Within PBEsol+DMFT at 600 K, paramagnetic, Ba$_2$TcO$_4$ [#139] (double counting: following, kelvin: 600) is found to have a DMFT gap in the paramagnetic phase of 1.0 eV, a largest PM-state long-lived site magnetic moment along one axis calculated with DMFT of 2.6 μB and a maximum instantaneous local moment along a single axis (DMFT) of 2.81 μB.